Computed values

formula; system; functional; remark; partial charge of the attacked hafnium from Bader analysis [e]; q_Bader(leaving O) [e]
amorphous HfO2 network; reaction Hf-O + CH3OH → Hf-OCH3 + H-O of one molecule with one Hf-O bond, bare site, one typical 2.2 Å bond, target Hf with 8 O neighbors, leaving O with 3 Hf neighbors, angles to the bond 103° and 144°; r2SCAN+rVV10; a learned potential made the glass; 2.68; -1.30